Simulation summary

diffusion of the W vacancy along the (114)[1-10] symmetric tilt grain boundary in C11b WSi2 by RPBE (remark: not checked against measurements) -> segregation energy referenced to the identical defect in bulk WSi2 (negative values favor segregation) -1.20 eV
diffusion of the Si vacancy along the coincidence interface of tetragonal WSi2(110) with Si-terminated 3C-SiC(111), periodic interface cell with 4:9 surface cells, 0.2° between the lattices, SiC strain -1.7% × -2.5% by r2SCAN (remark: this method missed its lab check; an idealized interface) -> segregation energy referenced to the identical defect in bulk WSi2 (negative values favor segregation) -0.40 eV